Computed values

A B atom (bonded to 3 C, and to O of the surface) of intact adsorbed BMe3 on hydroxylated m-HfO2(-111) with terminal and bridging OH coverages of 2.3 and 2.3 nm⁻² (adsorbate coverage of 0.76 per nm²) was studied in PBEsol ΔSCF on r2SCAN+rVV10 geometries (remark: its lab check passed, but had no case like this), where its EB(B 1s) (adsorbate-free surface E_vac = 0, calibrated to one experimental line) equals 193.76 eV.